DFT results

We ran rVV10 on BiAs7Te12 in Pm, monoclinic (remark: doubtful: it relaxed to a cell whose proportions differ from the given one's by over 8%) and found that its cell volume per atom is 32.3 Å³/atom.

We ran MACE-MPA-0 (machine-learned potential) on In4AlP4Sb in R3m, rhombohedral (+0.5% strain applied along the [0001] axis) and found that its cell volume per atom is 27.0 Å³/atom.

When Pb2Ti2O5 in P4/mmm, tetragonal is calculated with PBEsol, the cell volume per atom is 13.6 Å³/atom.

When Cu2CrGeSe4 in I-42m, tetragonal (-1.5% biaxial strain parallel to (001)) is calculated with PBEsol, the out-of-plane strain ε⊥ for the (001) orientation is 2.452 %.

When Pb2Sn2SSe3 in P4mm, tetragonal is calculated with PET-OMAD-S (machine-learned potential), the B0 is 47 GPa.

We ran r2SCAN on LaAuSeSO8 in P3m1, trigonal and found that its calculated lowest direct band-gap energy E_dir is 1.935 eV.

When VZrS2Se2 in P-3m1 (at 1 GPa) is calculated with LDA (remark: doubtful: the average over energy may be far from the value at the Fermi level itself, and can even change the other way), the DOS near EF (about ±0.2 eV) is 0.415 states/eV per atom and the spin polarisation of the electronic states near the Fermi level is 19.06 %.

When Ti3Mo in Imma, orthorhombic is calculated with rVV10 (remark: doubtful: it includes the strain energy of another functional's geometry), the energy relative to the Immm phase is 47.31 meV/atom.

When CuW8 in I4/mmm, tetragonal is calculated with MACE-MPA-0 (machine-learned potential) (remark: without LO-TO splitting), the ω_max(Γ) is 166 cm^-1.

We ran r2SCAN on BaCaMg4Sb4 in Cmmm, orthorhombic (remark: doubtful) and found that its conduction-band effective mass is 0.27 m0.

We ran PBEsol on FeIrPdMn in I-4m2, tetragonal and found that its net magnetic moment μ is 0.00 Bohr magnetons per atom.

When Lu2Mo2C3 in C2/m, monoclinic (+1.5% biaxial strain parallel to (001), zero out-of-plane strain) is calculated with r2SCAN, the calculated band gap is 0.00 eV.